First-principles data

When Sr2AsPS6 (R3, No. 146) is calculated with RPA@r2SCAN (remark: doubtful: it includes the strain energy of another functional's geometry), the E_form is -1.2 eV per atom.
We ran PBEsol on ordered Mg0.4Hg0.6S0.2Te0.8 (R3m, No. 160) and found that its E_form is -0.4 eV per atom.
When Sn3PtS4Se2Te2 (P1, No. 1) is calculated with BEEF-vdW (remark: doubtful: it relaxed to a cell whose proportions differ from the given one's by over 8%), the E_form is -0.3 eV per atom.
When CaMg5Ge2O2 (Imm2, No. 44) is calculated with r2SCAN, the E_form is -1.3 eV per atom.
We ran vdW-DF-cx on Te4AsP3Se2 (Cm, No. 8) and found that its E_form is 0.0 eV per atom.
When CaNiSi2 (R3m) is calculated with PBEsol, the E_form is -0.6 eV per atom.
We ran PET-OMat-S (machine-learned potential) on La2Rh3Al (R-3m) and found that its E_form is -0.8 eV per atom.
We ran LDA on Sc2SnTe (R3m, No. 160) and found that its E_form is -0.9 eV per atom.